{"compound": "the gas-phase dissociation MoCp2(OH)⁻ → MoCp2 + OH⁻", "method": "ωB97M-V//ωB97X-D3(BJ)", "remark": "not checked against measurements", "0 K dissociation energy [eV]": 2.10}
{"compound": "the gas-phase dissociation GeHBr⁺ → GeBr⁺ + H", "method": "ωB97M-V//ωB97X-D3(BJ)", "remark": "not checked against measurements", "0 K dissociation energy [eV]": 0.81}
{"compound": "Zr(OH)3⁺ formation via neutral loss of OH from Zr(OH)4⁺ in the gas phase", "method": "ωB97M-V//ωB97X-D3(BJ)", "remark": "not checked against measurements", "0 K dissociation energy [eV]": 1.37}
{"compound": "gas-phase dissociation Ti(vinyl)(OMe)3⁺ → Ti(OMe)3 + C2H3⁺", "method": "ωB97M-V//ωB97X-D3(BJ)", "remark": "not checked against measurements", "0 K dissociation energy [eV]": 3.02}
{"compound": "VO(NH2)3⁺ → NH2⁺ + VO(NH2)2 (gas phase)", "method": "ωB97M-V//ωB97X-D3(BJ)", "remark": "not checked against measurements; unsure, as CCSD(T) disagrees", "0 K dissociation energy [eV]": 5.51}
{"compound": "gas-phase dissociation RhCp(CO)(PF3)⁺ → RhCp(PF3) + CO⁺", "method": "ωB97M-V//ωB97X-D3(BJ)", "remark": "not checked against measurements; a ground state's spin is unsure", "0 K dissociation energy [eV]": 9.09}
{"compound": "the gas-phase dissociation SbH2Cl⁻ → SbHCl⁻ + H", "method": "ωB97M-V//ωB97X-D3(BJ)", "remark": "not checked against measurements", "0 K dissociation energy [eV]": 1.98}
{"compound": "the gas-phase dissociation IrI⁻ → Ir⁻ + I", "method": "ωB97M-V//ωB97X-D3(BJ)", "remark": "not checked against measurements; a ground state's spin is unsure", "0 K dissociation energy [eV]": 3.05}
{"compound": "the gas-phase dissociation SbHCl⁺ → SbCl + H⁺", "method": "ωB97M-V//ωB97X-D3(BJ)", "remark": "not checked against measurements", "0 K dissociation energy [eV]": 7.50}
{"compound": "gas-phase reaction NbOBr3⁻ → NbOBr2⁻ + Br", "method": "ωB97M-V//ωB97X-D3(BJ)", "remark": "not checked against measurements", "0 K dissociation energy [eV]": 3.83}
{"compound": "gas-phase dissociation IrMe(CO)2⁺ → Ir(CO)2⁺ + CH3", "method": "ωB97M-V//ωB97X-D3(BJ)", "remark": "not checked against measurements; a ground state's spin is unsure", "0 K dissociation energy [eV]": 2.84}
{"compound": "the gas-phase dissociation BMe(OiPr)⁻ → BMe + OiPr⁻", "method": "ωB97M-V//ωB97X-D3(BJ)", "remark": "not checked against measurements", "0 K dissociation energy [eV]": 3.11}
{"compound": "the gas-phase dissociation WF6(SMe2)⁻ (in loosely held pieces) → WF6⁻ + Me2S", "method": "ωB97M-V//ωB97X-D3(BJ)", "remark": "not checked against measurements", "0 K dissociation energy [eV]": 0.28}
{"compound": "gas-phase reaction NiCl2(PH3)⁻ → NiCl(PH3)⁻ + Cl", "method": "ωB97M-V//ωB97X-D3(BJ)", "remark": "not checked against measurements; unsure, as CCSD(T) disagrees; the double hybrid and the other functionals disagree", "0 K dissociation energy [eV]": 4.48}
{"compound": "gas-phase dissociation BMe2I⁺ → BMe2 + I⁺", "method": "ωB97M-V//ωB97X-D3(BJ)", "remark": "not checked against measurements", "0 K dissociation energy [eV]": 4.93}
{"compound": "gas-phase dissociation AlMe2(OAc)⁺ → AlMe2⁺ + OAc", "method": "ωB97M-V//ωB97X-D3(BJ)", "remark": "not checked against measurements", "0 K dissociation energy [eV]": 3.30}